tetragonal ordered MgS0.5Se0.25Te0.25 (space group P4mm, #99) by PBEsol -> cell volume per atom 20.4 Å3/atom
TlInBi2S4 (space group R-3m), 2 + 2 superlattice by r²SCAN -> D_calc 6.713 g/cm3, mean NN distance 2.926 Å, cell length a 4.118 Å, cell parameter along the c axis 87.45 Å, mean bond length at the Tl site for 6-fold coordination 3.205 Å, mean bond length at the In site for 6-fold coordination 3.095 Å
TaCoSi (space group Cmcm) by AM05 -> density of electronic states g(E) within roughly 0.2 eV on either side of the Fermi level 0.612 states/eV per atom
cubic Rh3Ru (space group Pm-3m, #221) by PET-OMat-S (machine-learned potential) -> softest optical mode frequency at q = 0 (negative if unstable) 161.3 1/cm